Relaxed structures from a DFT study of an N vacancy near the interface of Si3N4 on the polar faces of Al0.25Ga0.75N

They can include metastable forms and reference structures, such as a clean host or a free molecule. Learned potentials proposed many of the starting structures, and made any amorphous part.

A periodic cell (Al20Ga55H21N145Si50, charge -3), relaxed in r2SCAN:
291
Lattice="11.4786 0 0 -0.4415 11.4701 0 -0.3003 -0.2072 23.7841" pbc="T T T"
H 7.181 10.364 -0.001
N 10.175 1.22 0.467
N 0.012 6.649 0.52
N 9.164 4.424 0.685
N 10.537 9.729 0.74
N 6.974 1.993 0.773
N 3.811 2.723 0.83
N 0.72 3.541 0.846
N 6.056 5.03 0.76
N 8.222 7.367 0.836
N 2.081 8.895 0.847
N 4.279 11.079 0.779
N 1.61 0.431 0.923
N 5.19 8.049 0.889
N 3.05 5.829 0.951
N 7.43 10.438 0.975
Ga 10.062 7.903 1.214
Ga 8.72 2.523 1.261
Al 9.213 10.988 1.284
Ga 6.509 0.296 1.436
Ga 3.331 0.9 1.44
Al 0.382 1.692 1.362
Ga 5.667 3.196 1.405
Ga 10.936 4.919 1.444
Ga 7.807 5.58 1.44
Al 4.721 6.277 1.449
Ga 1.724 7.053 1.436
Al 0.806 10.201 1.399
Ga 2.556 4.109 1.464
Ga 6.94 8.644 1.509
Ga 3.853 9.331 1.505
N 9.977 7.942 3.12
N 9.182 10.987 3.188
N 0.338 1.773 3.262
N 8.774 2.557 3.254
N 5.643 3.332 3.348
N 0.832 10.081 3.3
N 6.493 0.23 3.367
N 3.466 0.96 3.372
N 2.562 4.057 3.396
N 10.959 4.923 3.357
N 7.804 5.56 3.35
N 4.795 6.334 3.357
N 1.652 7.094 3.419
N 6.884 8.643 3.408
N 3.841 9.319 3.422
Ga 1.659 0.445 3.927
Ga 10.074 1.268 3.939
Ga 6.986 2.036 3.945
Al 3.005 5.828 3.946
Ga 8.286 7.38 3.929
Ga 10.495 9.678 3.879
Ga 3.886 2.757 3.997
Ga 0.785 3.547 3.981
Ga 9.212 4.331 3.984
Al 6.072 5.069 3.975
Al 5.175 8.086 4.009
Al 2.075 8.83 4.023
Ga 7.425 10.45 3.952
Ga 4.31 11.143 4.039
Ga -0.211 6.775 4.16
N 6.144 5.034 5.848
N 3.085 5.793 5.842
N 10.499 9.727 5.824
N 1.702 0.415 5.879
N 10.078 1.246 5.878
N 7.005 1.974 5.895
N 3.915 2.729 5.923
N 0.822 3.451 5.909
N 9.351 4.357 5.923
N 8.262 7.385 5.859
N 5.169 8.135 5.876
N 2.111 8.751 5.911
N 7.398 10.47 5.894
N 4.352 11.108 5.974
Ga 10.146 7.841 6.265
Al 6.534 0.224 6.528
Ga 0.386 1.69 6.55
Ga 8.787 2.544 6.525
Ga 5.679 3.262 6.548
Ga 2.585 4.028 6.539
Ga 7.916 5.573 6.484
Ga 4.813 6.318 6.518
Ga 6.949 8.661 6.496
Al 3.849 9.334 6.527
Ga 0.812 10.094 6.53
Ga 9.184 10.936 6.532
Ga 3.448 0.952 6.575
Al 11.193 4.824 6.596
Al 1.699 6.89 6.555
N 10.145 7.867 8.308
N 6.538 0.229 8.416
N 7.85 5.554 8.412
N 1.776 7.09 8.433
N 6.952 8.631 8.433
N 3.925 9.332 8.401
N 3.42 0.999 8.514
N 0.415 1.684 8.5
N 8.752 2.495 8.458
N 5.643 3.291 8.489
N 2.628 3.986 8.491
N 11.001 4.734 8.485
N 4.843 6.327 8.463
N 0.853 10.165 8.483
N 9.211 10.907 8.475
Ga 9.203 4.298 9.04
Al 6.122 5.052 9.039
Ga -0.015 6.58 8.98
Ga 8.355 7.367 8.957
Al 5.226 8.104 9.035
Ga 10.096 1.229 9.109
Ga 6.973 1.998 9.126
Ga 3.05 5.788 9.118
Ga 2.171 8.855 9.12
Ga 10.568 9.655 9.124
Ga 7.419 10.42 9.078
Ga 4.308 11.144 9.091
Al 1.709 0.433 9.153
Al 3.915 2.741 9.155
Ga 0.868 3.478 9.163
N 6.148 5.085 10.897
N -0.011 6.642 10.927
N 8.367 7.403 10.884
N 5.219 8.12 10.918
N 1.572 0.417 11.002
N 10.051 1.302 11.045
N 3.936 2.805 11.014
N 9.189 4.311 10.967
N 2.976 5.839 11.047
N 7.438 10.427 11.026
N 4.291 11.047 10.985
N 7.024 1.989 11.094
N 2.191 8.814 11.09
N 0.829 3.477 11.154
N 10.552 9.721 11.158
Ga 10.983 4.857 11.499
Ga 7.865 5.644 11.546
Ga 6.998 8.618 11.544
Ga 6.435 0.165 11.618
Al 0.352 1.677 11.65
Al 8.768 2.572 11.589
Ga 4.792 6.313 11.558
Ga 10.113 7.894 11.589
Al 3.941 9.322 11.608
Ga 5.67 3.312 11.689
Al 1.686 7.068 11.661
Ga 9.147 11.012 11.704
Ga 2.649 4.025 11.8
Ga 0.946 10.142 11.824
Ga 3.362 0.956 12.049
H 0.186 1.457 13.232
N 8.983 2.921 13.395
N 10.812 5.195 13.442
N 5.712 11.185 13.447
N 5.775 3.713 13.549
N 8.1 5.779 13.477
N 4.871 6.326 13.462
N 1.414 7.131 13.545
N 10.009 7.815 13.498
N 7.018 8.332 13.461
N 4.038 8.815 13.582
H 6.656 4.204 13.685
N 2.98 4.315 13.674
N 9.076 -0.048 13.789
H 4.609 1.807 13.795
H 0.007 4.527 13.846
N 1.503 9.783 13.839
Si 9.165 4.552 13.911
H 4.19 9.777 13.922
Si 8.409 7.415 13.999
Si 5.47 7.76 14.04
Si -0.193 6.832 14.102
Si 4.597 4.794 14.153
H 0.462 2.619 14.283
Si 2.386 8.346 14.306
H 9.402 10.956 14.318
Si 5.574 1.004 14.491
Si 8.815 1.676 14.544
Si 7.04 11.038 14.48
N 0.575 3.354 14.997
N 7.25 1.265 15.097
Si 2.214 3.862 15.103
Si 0.886 10.58 15.129
N 1.516 0.776 15.423
N 9.225 4.323 15.585
N 10.664 10.623 15.575
N 3.377 2.685 15.721
N 8.482 7.819 15.727
N 10.077 1.813 15.777
N 5.697 7.658 15.763
N 4.636 0.278 15.869
N 4.692 4.849 15.933
N -0.364 6.775 15.872
N 6.656 10.134 15.87
Si 10.625 3.432 15.998
N 2.82 8.039 16.015
Si -0.112 0.791 16.15
Si 3.038 1.124 16.164
H 9.09 5.125 16.184
N 1.953 5.21 16.266
Si 7.059 8.538 16.332
Si 9.828 7.563 16.75
Si 4.569 3.328 16.777
Si 4.377 7.881 16.761
N 1.296 10.005 16.787
Si 5.281 10.767 16.841
H 6.408 1.983 16.873
Si 0.508 5.719 17
Si 3.45 5.355 17.055
Si -0.352 10.184 17.181
N 5.713 2.326 17.545
N 11.065 4.178 17.46
Si 2.525 9.131 17.463
N 4.278 9.483 17.485
H 6.814 6.031 17.7
N 2.605 1.311 17.816
N 10.313 8.894 17.814
N -0.148 0.299 17.893
N 9.406 6.417 17.948
N 3.535 3.965 18.049
N 4.049 6.664 17.968
N 7.111 8.716 18.05
N 6.865 0.082 18.066
H 2.013 0.595 18.206
H 8.772 2.105 18.442
N 0.612 6.714 18.449
Si 7.935 5.977 18.651
Si 2.684 2.711 18.779
Si 7.383 10.322 18.756
Si 10.058 3.861 18.894
Si 5.924 1.263 18.993
N 9.626 2.18 18.991
N 8.351 4.41 19.195
Si 10.573 6.484 19.227
N 2.1 8.822 19.212
Si 10.355 0.665 19.293
N 8.98 10.642 19.39
Si 10.117 9.271 19.51
Si 6.498 8.093 19.601
Si 4.269 6.254 19.678
N 4.973 -0.07 19.817
N 1.298 3.007 19.815
Si 1.605 7.242 19.8
N 10.924 4.947 19.93
N 3.791 2.295 20.003
N 5.426 4.89 20.027
N 2.562 5.831 20.14
N 7.502 6.83 20.118
N 6.389 2.467 20.22
N 9.91 7.744 20.178
N 4.892 7.892 20.156
N 6.628 9.729 20.189
Si 7.106 4.034 20.294
N 2.134 0.299 20.388
Si 1.715 10.043 20.449
Si 1.12 4.628 20.467
N -0.032 9.869 20.48
Si 4.888 3.358 20.609
Si 3.768 0.733 20.656
Si 4.779 9.727 20.662
Si 1.121 1.588 20.911
N 10.979 0.929 21.009
H -0.39 10.69 20.984
Si 8.702 7.354 21.324
N 0.71 7.35 21.421
H 0.175 8.218 21.38
N 3.137 9.863 21.541
Si 7.26 10.082 21.778
N 8.361 0.274 22.018
N 7.341 4.307 22.038
N 0.767 4.817 22.18
N 9.546 6.014 22.209
N 8.214 8.737 22.16
N 4.063 0.935 22.337
N 4.499 3.64 22.265
N 5.526 10.144 22.269
H 7.56 0.808 22.378
Si 9.796 1.26 22.385
N 1.652 2.295 22.4
N 10.094 3.037 22.376
H 5.471 6.133 22.382
Si -0.162 6.231 22.506
Si 8.95 4.401 22.698
Si 5.753 4.744 22.796
Si 4.04 10.822 22.82
Si 3.409 2.409 22.898
Si 0.353 3.35 22.909
H 10.219 9.552 23.501
H 7.807 7.287 23.613
H 1.858 8.626 23.612
H 4.9 7.898 23.652

A periodic cell (Al20Ga55H21N145Si50, charge -3), relaxed in r2SCAN:
291
Lattice="11.4786 0 0 -0.4415 11.4701 0 -0.3003 -0.2072 23.7841" pbc="T T T"
H 7.247 10.27 0.019
N 10.194 1.161 0.459
N 0.041 6.589 0.525
N 9.139 4.369 0.64
N 6.973 1.949 0.751
N 3.826 2.692 0.82
N 0.763 3.473 0.799
N 6.083 5.008 0.756
N 2.12 8.861 0.839
N 10.561 9.63 0.833
N 4.296 11.05 0.772
N 1.635 0.38 0.903
N 3.092 5.793 0.916
N 8.329 7.35 0.934
N 5.254 8.016 0.912
N 7.462 10.39 0.998
Ga 8.723 2.466 1.235
Al 0.405 1.64 1.339
Ga 10.934 4.81 1.334
Al 9.249 10.925 1.314
Ga 6.531 0.251 1.423
Ga 3.348 0.87 1.431
Ga 5.684 3.166 1.392
Ga 2.576 4.085 1.445
Ga 7.833 5.556 1.442
Ga 1.768 7.013 1.41
Ga 10.172 7.802 1.409
Al 0.838 10.158 1.409
Al 4.748 6.248 1.457
Ga 3.898 9.299 1.494
Ga 7.001 8.598 1.566
N 0.354 1.709 3.242
N 8.761 2.473 3.224
N 10.917 4.713 3.185
N 9.224 10.905 3.217
N 5.655 3.317 3.34
N 10.157 7.771 3.349
N 0.862 10.061 3.307
N 6.518 0.187 3.358
N 3.484 0.948 3.366
N 2.565 4.053 3.386
N 7.813 5.541 3.357
N 4.799 6.319 3.374
N 1.7 7.085 3.381
N 3.895 9.303 3.409
N 6.962 8.588 3.464
Ga 1.679 0.423 3.926
Ga 10.087 1.217 3.929
Ga 6.98 1.998 3.933
Ga 0.786 3.488 3.929
Ga 9.183 4.255 3.911
Ga 3.891 2.754 3.981
Al 6.077 5.059 3.977
Al 2.999 5.833 3.957
Ga 8.382 7.327 4.025
Al 5.219 8.07 4.022
Al 2.122 8.83 3.99
Ga 10.553 9.608 3.95
Ga 7.455 10.419 3.978
Ga 4.333 11.133 4.031
Ga -0.037 6.374 4.186
N 1.703 0.481 5.878
N 10.073 1.262 5.87
N 6.97 1.977 5.887
N 3.891 2.789 5.91
N 0.782 3.506 5.878
N 9.217 4.303 5.856
N 6.091 5.084 5.855
N 2.915 5.908 5.873
N 8.441 7.392 5.947
N 5.211 8.154 5.891
N 2.191 8.908 5.874
N 10.526 9.758 5.87
N 7.411 10.476 5.917
N 4.369 11.159 5.968
Al 10.985 4.811 6.355
Al 6.54 0.238 6.536
Ga 0.371 1.738 6.543
Ga 8.741 2.522 6.511
Ga 5.662 3.292 6.539
Ga 2.547 4.082 6.519
Ga 7.888 5.61 6.491
Ga 4.735 6.361 6.525
Ga 7.027 8.648 6.515
Al 3.908 9.398 6.526
Ga 0.829 10.171 6.547
Ga 9.196 10.954 6.548
Ga 3.452 1 6.566
Al 1.614 7.231 6.551
Ga 10.392 7.925 6.625
N 10.993 4.875 8.299
N 6.533 0.268 8.423
N 8.742 2.554 8.445
N 7.827 5.607 8.417
N 1.74 7.138 8.424
N 3.912 9.376 8.403
N 3.413 1.048 8.504
N 0.396 1.753 8.492
N 5.627 3.331 8.479
N 2.607 4.042 8.465
N 4.816 6.37 8.464
N 6.931 8.672 8.451
N 0.84 10.227 8.504
N 9.2 10.972 8.493
N 10.065 8.006 8.58
Ga 9.208 4.369 8.992
Al 6.1 5.091 9.034
Ga -0.059 6.676 9.01
Ga 8.3 7.417 9.035
Al 5.207 8.147 9.04
Ga 10.077 1.289 9.107
Ga 6.961 2.043 9.121
Al 3.894 2.792 9.138
Ga 0.83 3.572 9.091
Ga 3.021 5.843 9.103
Ga 2.154 8.914 9.133
Ga 7.415 10.46 9.091
Ga 4.298 11.19 9.095
Al 1.702 0.499 9.151
Ga 10.554 9.766 9.229
N 9.191 4.352 10.929
N 6.129 5.115 10.893
N -0.023 6.673 10.948
N 5.201 8.158 10.925
N 1.561 0.466 10.998
N 10.035 1.344 11.041
N 3.913 2.845 10.996
N 2.959 5.881 11.036
N 8.326 7.428 10.951
N 7.431 10.461 11.039
N 4.277 11.087 10.987
N 7.011 2.027 11.086
N 0.803 3.535 11.094
N 2.175 8.854 11.098
N 10.545 9.785 11.238
Ga 10.969 4.896 11.509
Ga 6.425 0.201 11.616
Al 0.338 1.734 11.618
Al 8.756 2.615 11.572
Ga 7.845 5.663 11.558
Ga 4.775 6.346 11.554
Ga 10.092 7.936 11.598
Ga 6.973 8.659 11.574
Al 3.927 9.361 11.618
Ga 5.648 3.342 11.675
Al 1.672 7.104 11.668
Ga 9.13 11.064 11.74
Ga 2.626 4.068 11.776
Ga 0.943 10.195 11.853
Ga 3.346 1.004 12.037
H 0.188 1.538 13.204
N 8.963 2.941 13.387
N 10.797 5.206 13.448
N 5.707 11.195 13.44
N 5.75 3.72 13.537
N 8.082 5.786 13.489
N 4.855 6.341 13.459
N 9.998 7.825 13.508
N 7.004 8.353 13.483
N 1.403 7.149 13.55
N 4.029 8.83 13.591
H 6.641 4.186 13.692
N 2.961 4.329 13.66
N 9.068 -0.03 13.79
H 4.593 1.802 13.785
N 1.508 9.801 13.846
H -0.008 4.536 13.851
Si 9.15 4.566 13.92
H 4.177 9.788 13.942
Si 8.398 7.425 14.004
Si 5.457 7.771 14.048
Si 4.58 4.805 14.143
Si -0.204 6.844 14.107
H 0.448 2.632 14.268
Si 2.379 8.357 14.313
H 9.394 10.973 14.32
Si 5.563 1.009 14.488
Si 8.8 1.693 14.538
Si 7.03 11.045 14.479
N 0.564 3.363 14.99
N 7.239 1.274 15.095
Si 2.203 3.867 15.091
Si 0.875 10.584 15.136
N 1.499 0.781 15.417
N 9.214 4.324 15.591
N 10.652 10.62 15.576
N 3.366 2.685 15.705
N 8.473 7.819 15.732
N 10.067 1.816 15.768
N 5.686 7.656 15.767
N 4.626 0.274 15.861
N 4.681 4.847 15.923
N -0.371 6.775 15.874
N 6.645 10.135 15.865
Si 10.618 3.433 15.994
N 2.809 8.04 16.019
Si -0.127 0.791 16.148
Si 3.027 1.124 16.151
H 9.08 5.122 16.195
N 1.945 5.21 16.262
Si 7.05 8.539 16.329
Si 4.561 3.322 16.763
Si 9.821 7.562 16.752
Si 4.367 7.879 16.765
N 1.287 10.008 16.791
Si 5.271 10.765 16.837
H 6.403 1.979 16.862
Si 3.443 5.349 17.05
Si 0.501 5.716 16.998
Si -0.363 10.183 17.183
N 5.704 2.318 17.532
N 11.06 4.173 17.456
Si 2.515 9.129 17.463
N 4.268 9.483 17.485
H 6.807 6.03 17.694
N 2.606 1.304 17.804
N 10.309 8.889 17.817
N -0.159 0.299 17.889
N 9.401 6.412 17.947
N 3.53 3.955 18.038
N 4.042 6.656 17.965
N 7.104 8.71 18.046
N 6.865 0.075 18.061
H 2.026 0.581 18.199
N 0.603 6.704 18.45
H 8.754 2.096 18.459
Si 7.929 5.97 18.644
Si 2.683 2.701 18.768
Si 7.379 10.313 18.756
Si 10.05 3.85 18.886
Si 5.919 1.252 18.983
N 9.617 2.171 18.992
N 8.343 4.399 19.176
Si 10.565 6.474 19.228
N 2.097 8.806 19.209
Si 10.347 0.656 19.29
N 8.978 10.631 19.39
Si 10.114 9.26 19.514
Si 6.497 8.08 19.596
Si 4.264 6.241 19.671
N 4.977 -0.086 19.81
N 1.291 2.992 19.794
Si 1.601 7.226 19.798
N 10.915 4.933 19.924
N 3.786 2.281 19.996
N 5.418 4.876 20.014
N 2.557 5.814 20.13
N 7.498 6.816 20.115
N 4.891 7.878 20.149
N 6.385 2.455 20.205
N 9.901 7.732 20.182
N 6.632 9.712 20.189
Si 7.096 4.022 20.272
N 2.14 0.276 20.364
Si 1.716 10.023 20.445
Si 1.115 4.611 20.451
N -0.03 9.85 20.483
Si 3.77 0.715 20.645
Si 4.884 3.344 20.601
Si 4.779 9.709 20.658
Si 1.128 1.564 20.885
N 10.986 0.905 20.997
H -0.386 10.674 20.984
Si 8.695 7.333 21.329
N 0.706 7.328 21.42
H 0.172 8.197 21.384
N 3.138 9.844 21.536
Si 7.257 10.059 21.782
N 8.362 0.249 22.012
N 7.337 4.289 22.01
N 0.767 4.79 22.164
N 9.543 5.988 22.208
N 8.204 8.71 22.178
N 4.071 0.912 22.325
N 4.507 3.62 22.26
N 5.526 10.119 22.267
H 7.564 0.787 22.374
Si 9.805 1.221 22.378
N 1.675 2.266 22.364
N 10.102 3 22.362
H 5.471 6.113 22.379
Si -0.163 6.204 22.504
Si 8.943 4.366 22.668
Si 5.76 4.725 22.79
Si 4.045 10.8 22.813
Si 3.421 2.384 22.886
Si 0.373 3.308 22.873
H 1.893 8.616 23.602
H 10.195 9.366 23.595
H 7.998 7.325 23.71
H 4.992 7.866 23.676

A periodic cell (Al20Ga55H21N145Si50, charge -2, net moment 1 μB), relaxed in r2SCAN:
291
Lattice="11.4786 0 0 -0.4415 11.4701 0 -0.3003 -0.2072 23.7841" pbc="T T T"
H 7.422 10.405 0.06
N 0.061 6.631 0.525
N 9.183 4.403 0.697
N 10.105 1.226 0.755
N 6.975 1.993 0.822
N 3.825 2.712 0.825
N 0.757 3.512 0.839
N 6.103 5.023 0.766
N 2.126 8.938 0.801
N 4.304 11.093 0.777
N 3.135 5.783 0.877
N 8.332 7.375 0.945
N 5.252 8.048 0.903
N 10.541 9.687 0.891
N 1.614 0.438 1.005
N 7.48 10.432 1.065
Ga 8.731 2.482 1.321
Ga 1.839 7.061 1.294
Ga 6.539 0.285 1.443
Ga 3.346 0.902 1.45
Al 0.357 1.687 1.416
Ga 5.674 3.192 1.412
Ga 2.569 4.1 1.439
Ga 10.966 4.875 1.416
Al 4.777 6.268 1.431
Ga 10.176 7.844 1.399
Al 0.822 10.2 1.435
Ga 7.853 5.572 1.451
Ga 7 8.635 1.545
Ga 3.903 9.339 1.486
Al 9.248 10.986 1.454
N 1.856 7.154 3.236
N 0.355 1.779 3.341
N 8.767 2.529 3.335
N 10.974 4.873 3.329
N 0.85 10.078 3.347
N 6.53 0.211 3.396
N 3.484 0.962 3.4
N 5.644 3.326 3.373
N 2.567 4.069 3.396
N 7.826 5.548 3.374
N 4.848 6.331 3.353
N 10.158 7.787 3.355
N 3.918 9.345 3.411
N 9.235 10.903 3.352
N 6.957 8.611 3.456
Ga 1.668 0.45 3.934
Al 3.063 5.842 3.885
Ga 10.088 1.242 3.981
Ga 6.982 2.023 3.959
Ga 3.881 2.767 3.993
Ga 0.786 3.56 4
Ga 9.213 4.306 3.969
Al 6.093 5.06 3.976
Ga 8.355 7.339 3.998
Al 5.222 8.083 4.004
Al 2.153 8.865 3.958
Ga 10.556 9.583 4.009
Ga 7.447 10.425 4.007
Ga 4.343 11.156 4.04
Ga 0.163 6.608 4.143
N 3.029 5.835 5.822
N 1.652 0.463 5.916
N 10.078 1.2 5.939
N 6.949 1.954 5.933
N 3.85 2.752 5.94
N 9.202 4.288 5.92
N 6.083 5.032 5.865
N 8.237 7.362 5.922
N 5.157 8.137 5.888
N 2.158 8.874 5.87
N 0.703 3.632 5.966
N 10.514 9.515 5.958
N 7.397 10.456 5.958
N 4.346 11.135 5.998
Al 1.701 7.086 6.332
Al 6.522 0.212 6.548
Ga 8.736 2.484 6.518
Ga 5.631 3.26 6.536
Ga 2.528 4.071 6.518
Ga 7.842 5.563 6.507
Ga 4.77 6.324 6.511
Ga 6.94 8.646 6.513
Al 3.868 9.369 6.516
Ga 3.417 0.96 6.564
Ga 0.351 1.773 6.569
Al 10.857 4.927 6.595
Ga 10.087 7.592 6.642
Ga 0.785 10.119 6.553
Ga 9.214 10.852 6.558
N 1.657 7.078 8.279
N 3.884 9.324 8.411
N 6.503 0.212 8.454
N 3.396 1 8.534
N 0.396 1.698 8.546
N 8.723 2.507 8.469
N 5.598 3.285 8.501
N 2.584 4.005 8.486
N 10.964 4.765 8.488
N 7.785 5.558 8.454
N 4.792 6.319 8.478
N 6.901 8.631 8.466
N 0.817 10.192 8.534
N 9.182 10.928 8.514
N 10.036 7.96 8.61
Ga 9.156 4.315 9.044
Ga -0.103 6.615 9.001
Ga 8.263 7.367 9.048
Al 5.186 8.092 9.028
Ga 10.06 1.244 9.108
Ga 6.949 1.997 9.09
Al 3.869 2.757 9.099
Ga 0.819 3.509 9.146
Al 6.07 5.034 9.053
Ga 2.97 5.823 9.051
Ga 2.106 8.835 9.071
Ga 7.404 10.407 9.087
Ga 4.275 11.128 9.065
Al 1.693 0.449 9.168
Ga 10.524 9.713 9.216
N 6.096 4.998 10.95
N -0.034 6.64 10.945
N 5.186 8.088 10.917
N 3.877 2.761 11.002
N 9.16 4.316 10.968
N 2.935 5.845 11.014
N 8.299 7.371 10.959
N 4.237 11.044 11.011
N 1.668 0.453 11.101
N 10.045 1.3 11.059
N 7.013 1.978 11.065
N 2.153 8.793 11.055
N 7.411 10.411 11.054
N 0.801 3.489 11.154
N 10.54 9.768 11.246
Ga 10.945 4.868 11.512
Ga 4.751 6.276 11.543
Ga 6.443 0.163 11.585
Al 8.76 2.579 11.574
Ga 5.644 3.225 11.622
Ga 7.824 5.615 11.601
Ga 10.075 7.9 11.584
Ga 6.956 8.601 11.57
Al 3.897 9.261 11.594
Ga 3.454 0.967 11.711
Al 0.329 1.703 11.658
Al 1.644 7.067 11.664
Ga 2.585 4.061 11.774
Ga 9.113 11.029 11.763
Ga 0.926 10.11 11.858
H 0.196 1.502 13.235
H 3.724 1.128 13.287
N 6.087 0.008 13.42
N 8.914 2.947 13.38
N 10.778 5.195 13.447
N 4.999 6.119 13.441
N 8.054 5.766 13.52
N 1.388 7.14 13.542
N 9.983 7.806 13.487
N 6.974 8.29 13.458
N 4.055 8.686 13.549
N 2.959 4.283 13.645
N 5.576 3.142 13.717
N 9.012 -0.006 13.797
N 1.602 9.817 13.79
H 6.553 3.389 13.917
H -0.027 4.529 13.855
Si 9.135 4.562 13.936
H 4.248 9.623 13.94
Si 8.389 7.415 14.007
Si 5.486 7.622 14.04
Si -0.223 6.835 14.106
Si 4.563 4.661 14.196
H 0.46 2.659 14.273
Si 2.386 8.326 14.308
H 9.321 10.969 14.337
Si 5.604 1.344 14.444
Si 8.834 1.718 14.55
Si 6.951 11.18 14.481
N 0.568 3.39 14.99
N 7.259 1.383 15.139
Si 2.187 3.905 15.111
Si 0.923 10.595 15.076
N 1.551 0.799 15.329
N 10.693 10.633 15.464
N 9.205 4.307 15.604
N 10.114 1.834 15.716
N 3.39 2.745 15.69
N 8.466 7.857 15.714
N 4.665 0.467 15.765
N 5.69 7.658 15.751
N 6.59 10.177 15.787
N 4.728 4.845 15.923
N -0.378 6.789 15.858
Si 10.63 3.452 16.013
N 2.812 8.035 15.999
Si -0.085 0.797 16.067
Si 3.033 1.183 16.121
H 9.058 5.105 16.208
N 1.968 5.254 16.242
Si 7.037 8.589 16.298
Si 9.813 7.582 16.745
Si 4.375 7.933 16.747
N 1.29 10.015 16.72
Si 4.57 3.353 16.816
Si 5.274 10.869 16.782
H 6.454 2.065 16.916
Si 3.466 5.4 17.042
Si 0.513 5.753 16.997
Si -0.368 10.197 17.101
N -0.388 4.219 17.444
Si 2.506 9.164 17.444
N 4.24 9.58 17.371
N 5.726 2.377 17.564
H 6.828 6.045 17.681
N -0.139 0.319 17.768
N 2.593 1.367 17.759
N 10.311 8.918 17.77
N 9.41 6.433 17.938
N 4.073 6.704 17.947
N 6.848 0.124 18.028
N 3.537 4.012 18.034
N 7.08 8.772 18.008
H 2.032 0.637 18.172
H 8.729 2.174 18.341
N 0.618 6.747 18.433
Si 7.938 5.995 18.647
Si 7.381 10.37 18.738
N 9.62 2.22 18.827
Si 2.724 2.739 18.77
Si 10.063 3.89 18.875
Si 5.908 1.29 19.013
Si 10.375 0.726 19.175
N 8.368 4.438 19.196
Si 10.582 6.51 19.227
N 2.117 8.847 19.179
N 8.996 10.691 19.299
Si 10.121 9.313 19.481
Si 6.522 8.131 19.579
Si 4.293 6.278 19.676
N 5.01 -0.085 19.815
N 1.385 3.062 19.798
Si 1.616 7.268 19.79
N 3.904 2.265 19.908
N 10.949 4.962 19.911
N 5.443 4.9 20.012
N 2.584 5.87 20.125
N 7.511 6.859 20.096
N 4.912 7.925 20.124
N 6.44 2.475 20.231
N 9.907 7.78 20.16
N 6.676 9.752 20.187
N 2.183 0.322 20.322
Si 7.14 4.042 20.305
N -0.019 9.908 20.434
Si 1.728 10.071 20.423
Si 1.149 4.652 20.472
Si 3.804 0.725 20.642
Si 4.926 3.363 20.608
Si 4.802 9.733 20.669
N 11.032 1.004 20.765
Si 1.144 1.606 20.831
H -0.366 10.782 20.866
Si 8.712 7.352 21.328
N 0.707 7.351 21.4
H 0.164 8.215 21.372
N 3.146 9.876 21.526
Si 7.285 10.074 21.805
N 7.359 4.312 22.041
N 8.443 0.211 22.08
N 0.774 4.798 22.178
N 9.558 5.997 22.201
N 8.204 8.703 22.195
H 7.657 0.83 22.304
N 4.089 0.942 22.318
N 4.512 3.636 22.253
N 5.54 10.136 22.269
N 1.679 2.278 22.351
N 10.122 2.978 22.408
H 5.477 6.124 22.39
Si 9.979 1.111 22.458
Si -0.159 6.215 22.502
Si 8.977 4.352 22.706
Si 5.774 4.737 22.801
Si 4.063 10.83 22.815
Si 3.414 2.404 22.888
Si 0.358 3.298 22.891
H 1.902 8.776 23.565
H 8.003 7.339 23.718
H 4.989 7.909 23.667
H 10.155 9.479 23.652
